With HSE06, we obtain for Sn2TlCs2Br7 (I4/mmm) a calculated band gap of 1.44 eV.